alpha-AlF3, Mo-for-Al substitution
functional: r²SCAN
remark: the spin is unsure
unpaired electrons (charge -2): 3

third transition state in the aqueous cleavage of the Ge-O bond of Ge(OH)3-OSiH3 (a cluster model of SiGe's oxide) by HF, 1 further explicit water, etchant at 1 mol/L, associative path; at this point: Ge-O breaks
functional: ωB97M-V/SMD//B3LYP-D4
Ge-O Wiberg bond order (bond to the leaving group): 0.11
intrinsic atomic orbital charge on the central Ge: 1.82 e
intrinsic atomic orbital charge on the leaving O: -0.89 e

OH adsorbed on bare Cu(110), coverage 0.93 per nm², intact
functional: r²SCAN+rVV10
remark: this method missed its lab check
adsorption energy (negative if bound): -3.47 eV

rutile SnO2, C-for-O substitution, N↑ − N↓ equivalent to 1 μB at q = +5 and 0 μB at q = +4, higher-lying local minimum at q = +5
functional: r²SCAN
remark: it has rearranged away from the named sites; one charge is never the lowest (negative U); the same atoms are lower as another defect; an unsure charge correction; one charge would lose its carrier to a band; such energies were too low in their lab check
vertical emission energy if radiative (electron capture at charge +5): 0.83 eV
vertical photoionization energy (hole release from charge +5): 0.94 eV

ZrHfO4 (Pc, No. 7), complex formed by a N-for-O substitution and an Y-for-Hf substitution, ordered alloy, lowest-energy configuration for each charge state
functional: DD-r²SCAN
remark: not checked against measurements
relaxation volume (charge +3, Fermi level at the valence band top): 14.2 Å³
relaxation volume (charge +3, Fermi level at the conduction band bottom): 20.7 Å³

α-Al2O3(0001) (hydroxylated, bridging OH: 15.3 nm⁻²), band of the rock of CH2 bonded to two C (the lower in wavenumber of 2 such; one mode per cell) at the reacting site after the step Ru(chd)(CO)3 → Ru(chd)(CO)2* + CO (chd = 1,3-cyclohexadiene), cell area 1.4 nm²
functional: r²SCAN+rVV10
remark: such values missed their lab check in r2SCAN+rVV10; the product may have lower forms
harmonic wavenumber: 817 cm-1
harmonic wavenumber with D in place of H: 625 cm-1

surface reaction Si3H8(ad) → SiH3SiHSiH3(ad) + H(ad) on the Si termination of tetragonal WSi2(112) in the presence of preadsorbed Si (14.5 atoms per nm²), surface cell area 1.24 nm²
functional: r²SCAN+rVV10//rev-vdW-DF2
remark: not checked against measurements; the surface itself rearranges; the layer rearranges into a lower form than its reference; an adsorbed state may be short-lived; the search may have missed a lower arrangement of the layer
reaction energy (each species adsorbed separately): -1.41 eV

CH3NH2 on the mixed silicon/titanium-terminated Ti5Si3 (0001) surface
functional: rev-vdW-DF2
remark: the program warned about an electronic state
zero-point energy change on adsorption: 0.08 eV
net Bader charge on the adsorbate: 0.03 e
work function change on adsorption (one adsorbate per 1.44 nm²): -0.63 eV
highest harmonic wavenumber of the adsorbate: 3401 cm-1

amorphous Ga-Zn oxide (Ga:Zn = 5:1), O atom (neighbours Ga at 1.87 Å (which has 4 O), Ga at 1.88 Å (4 O), Zn at 1.93 Å (4 O); 2.53 Å from the defect) at an O vacancy (charge 0; the missing O was bonded to 2 Ga and 1 Zn; nearest metals Ga at 1.6 Å, Ga at 1.6 Å, Zn at 2.3 Å, Ga at 2.9 Å and Ga at 3.2 Å)
functional: r²SCAN
remark: not checked against measurements; a learned potential made the glass; with the core hole its sign may differ
initial-state O 1s binding-energy shift (relative to its element's mean in the defect-free film): 0.34 eV
initial-state O 1s binding-energy shift (relative to the same atom without the defect): 0.40 eV

amorphous InGa3Zn2O8 with an amorphous HfO2 overlayer, Hf atom (bonded to 6 O at 2.04 to 2.24 Å; 3.4 Å from the defect's centre; at the interface) at an O vacancy with added N (charge +3; spin moment 2 μB; 0.1 Å into the amorphous HfO2 from the interface) in a stack
functional: PBEsol ΔSCF on HSE06 geometries
remark: atoms' shifts narrowly missed their lab check; one small model of the interface; includes a wider rearrangement of the stack; atoms move off their sites; the frozen core made Hf's shifts 21% too large in test molecules
initial-state part of the Hf 4f shift (relative to the same atom without the defect): 0.77 eV
final-state (screening) part of the Hf 4f shift (relative to the same atom without the defect): -0.05 eV

wurtzite GaN, complex formed by a Fe-for-Ga substitution and an O-for-N substitution, lowest-energy configuration for each charge state
functional: DD-r²SCAN
remark: not checked against measurements
transition level above valence band (+1/0): 2.27 eV
pressure coefficient of the transition level's height above the valence band (+1/0): 7 meV/GPa
pressure coefficient of the transition level's depth below the conduction band (+1/0): 30 meV/GPa

monoclinic HfO2(-111), OH-terminated with 2.3 terminal and 2.3 bridging groups per nm², where F substitutes for OH at 4.6 per nm², recoil ejection of HfF from the surface, E_kick = 19.54 eV away from the surface along its normal, on HfF as a whole incl. bridging ligands, single run, 5 Hf-O, 1 Hf-F and 1 F-Hf anchoring bonds, Hf 1.19 Å below the topmost atom, 1.31 nm² cell, 0 K, fragment tracked as kicked atoms with attached ligands, dissociated ones removed
functional: r²SCAN molecular dynamics
remark: may be off, as the trajectory didn't conserve energy well
magnetic moment within the departing fragment's atomic spheres (at 147.75 fs): 0.00 μB
magnetic moment within the departing fragment's atomic spheres (at 201.37 fs): 0.00 μB
magnetic moment within the departing fragment's atomic spheres (at 270 fs): 0.00 μB

elementary step CH3CH(CH3)OH* → CH3C(CH3)OH* + H* on O-covered Ru(0001) with 9.8 preadsorbed O atoms per nm², surface cell area 1.02 nm²
functional: rev-vdW-DF2
remark: the barrier may be too high, as the path starts above the reactants' lowest state; the barrier may be too low, as DFT didn't follow the whole path
C-H distance in the transition state (breaking bond): 1.72 Å
magnitude of the transition state's imaginary frequency (rigid slab): 575 cm-1
net Bader charge on the adsorbate in the transition state: 0.30 e
zero-point correction to the forward barrier: -0.21 eV

Br-substituted AlN(0001) (9.0 NH2 replaced per nm², top Al initially 75% NH2-capped and 25% NH3-capped), 1.00 nm² surface cell
functional: HSE06//r²SCAN+rVV10
remark: a rebuilt layer, which a real surface needn't reach; the polar slab has an unscreened field
lowest unoccupied level of the slab's upper half (relative to vacuum): -3.71 eV

tetragonal P42/nmc Hf0.75Zr0.25O2 with Ba substituting 6.25% of the cation sites and charge-compensating vacancies on 3.12% of the O sites, fully relaxed Hf23Zr7Ba2O62 supercell, one special quasi-random structure
functional: r²SCAN
remark: not checked against measurements; the tetragonal cell is distorted, and is tetragonal only on average
mean optical permittivity: 4.71

amorphous In-Ga-Zn oxide (In:Ga:Zn = 3:1:1), In atom (bonded to 6 O; 3.12 Å from the defect) at an O vacancy holding two H (charge 0; as two H on metals; the missing O was bonded to 1 In and 2 Ga; nearest metals Ga at 2.0 Å, Ga at 2.2 Å, In at 2.7 Å, In at 3.4 Å and In at 3.6 Å)
functional: HSE06 on r²SCAN geometries
remark: such values missed their lab check, which had only other elements; a learned potential made the glass
quadrupole coupling C_Q of ¹¹⁵In: 273 MHz